crystal & space group & theory & result \\
\hline
ordered CaZr$_{0.5}$Ti$_{0.5}$As$_{2}$ & P2/m & r2SCAN meta-GGA & E$_{F}$-referenced center of mass of the occupied As 4p partial DOS -2.51 eV \\
GeMo$_{3}$Nb$_{3}$Sn & R3 & r2SCAN meta-GGA & density of states at the Fermi level with spin-orbit coupling 0.38 per eV per atom \\
PSi$_{3}$Te$_{3}$Y$_{8}$ & R$\bar{3}$m & r²SCAN+rVV10 & reflectance dip wavelength 520 nm; reflectance at the local minimum of the reflection spectrum 30 % \\
CoFr$_{3}$H$_{6}$ & Fm$\bar{3}$m & r2SCAN meta-GGA & energy above the ground-state hull 0.0 meV per atom; D$_{calc}$ 6.43 g/cm^3; formation energy per atom including spin-orbit coupling -0.217 eV atom⁻¹ \\
Bi$_{3}$Ca$_{2}$ & Immm & r²SCAN+rVV10 & volume 31.8 Å³/atom \\
GaNi$_{2}$Sc$_{2}$ & C2/c & r2SCAN meta-GGA & absolute value of the nuclear quadrupole coupling constant of nickel 19.1 MHz; highest-frequency Ni NQR line 9.56 MHz; electric field gradient V$_{zz}$ at Ga -4.74 ×10²¹ V/m²; quadrupole asymmetry parameter for gallium 0.43; absolute value of the nuclear quadrupole coupling constant of gallium 19.6 MHz; highest-frequency Ga NQR line 10.1 MHz \\
Hf$_{4}$ScZr$_{4}$ & I4/mmm & r2SCAN meta-GGA & interband imaginary permittivity ε″ at 0.5 eV 74; interband imaginary permittivity ε″ at 0.75 eV 41; interband imaginary permittivity ε″ at 1 eV 35; interband imaginary permittivity ε″ at 1.25 eV 31; interband imaginary permittivity ε″ at 1.5 eV 23; interband imaginary permittivity ε″ at 2 eV 15 \\
alpha-BaO$_{14}$P$_{4}$V$_{2}$ & - & r²SCAN+U shifted to the HSE06 gap & refractive index for 589 nm light polarised at an angle of 39° to the a-axis 1.70; refractive index at 589 nm for light polarized along b 1.72; RI at 589 nm (26° from the c axis) 1.74 \\
L12 CrPt3 & Pm-3m & r2SCAN meta-GGA & density of states at the Fermi level with spin-orbit coupling 1.21 per eV per atom; cohesive energy E$_{c}$ including the spin-orbit interaction 5.05 eV atom⁻¹ \\
Ag$_{9}$Ca$_{3}$In$_{2}$ & Immm & r2SCAN meta-GGA & bare conduction-electron plasma energy E$_{p}$ 4.51 eV; lowest principal unscreened plasma frequency 3.83 eV; energy of the lowest plasmon mode 8.37 eV; −Re(ε)/Im(ε) at a wavelength of 633 nm 1.6; solar absorptance α$_{s}$ (opaque) 22 %; visible light transmittance of a 10 nm film 38 % \\
C18H9BO3 & C2/c & r²SCAN+rVV10 & nearest-neighbour C–H distance 1.08 Å; smallest carbon–carbon separation d$_{min}$ 1.39 Å; nearest-neighbour C–O distance 1.39 Å; nearest-neighbour C–B distance 1.46 Å \\
Ca$_{2}$Ir$_{4}$MgP$_{3}$ & P$\bar{4}$m2 & r2SCAN meta-GGA & modulus of elasticity in shear 63.8 GPa; modulus of elasticity in tension 169 GPa; Poisson ratio (ν) 0.32; D$_{calc}$ 9.72 g/cm^3; bulk modulus of elasticity 159 GPa; universal anisotropy 0.23 \\